Simulation summary

PET-OMat-S+D3(BJ) (machine-learned potential) predicts that CaIn$_2$P$_2$ (R-3m) has a direction-averaged lattice contribution to the thermal conductivity at 300 K of 7.776 W/m·K, a phonon thermal conductivity perpendicular to the c-axis at 300 K of 8.090 W/m·K, a κ$_L$ along the c axis at 300 K of 7.148 W/m·K and an isotropic average of the lattice thermal conductivity tensor at 300 K in the absence of isotopic disorder of 7.801 W/m·K. r2SCAN+rVV10 predicts that Ta$_2$Te (P4/nmm) has a density of electronic states g(E) within roughly 0.2 eV on either side of the Fermi level of 0.702 states/eV per atom.